Simulation summary

Formula & System & Functional & Remark & Result \\
\hline
vitreous ZnSnO$_{3}$ & reaction Zn-O + H2 → Zn-H + H-O of one molecule with one Zn-O bond, single site picked for low TS energy, d(Zn–O) = 2 Å, attacked Zn coordination 4 O, leaving O coordination 1 Zn + 2 Sn, angles to the bond at that O = 102°, 117° & transition-state theory on r²SCAN+rVV10 & not checked against measurements; a learned potential made the glass; other bonds change too; the search is unsure in glasses with a metal; reducing the cations instead may be far more favourable; no tunnelling or back reaction & log10 of the rate constant in s⁻¹ (once the molecule is beside the bond, 400 °C) 11.5; log10 of the rate per bond in s⁻¹ (in equilibrium with the gas at 1 bar, 400 °C) 0.2; log10 of the rate constant in s⁻¹ (once the molecule is beside the bond, 900 °C) 12.2; log10 of the rate per bond in s⁻¹ (in equilibrium with the gas at 1 bar, 900 °C) 2.9 \\
organosilicate glass (SiCOH) with one methyl group to three Si (modelled as Si30C10O55H30) & reaction Si-CH3 + H2S → Si-SH + CH4 of one molecule with one Si-CH3 bond, at one 1.83 Å bond picked as typical, with the attacked Si bonded to 3 O and 1 C, and the leaving C to 3 H and 1 Si at angles of 110°, 111° and 112° to the bond & transition-state theory on r²SCAN+rVV10 & not checked against measurements; the glass is a bond-switching model; may be several orders of magnitude too high; no tunnelling or back reaction & log10 of the rate constant in s⁻¹ (once the molecule is beside the bond, 25 °C) -34.4; log10 of the rate per bond in s⁻¹ (in equilibrium with the gas at 1 bar, 25 °C) -34.7 \\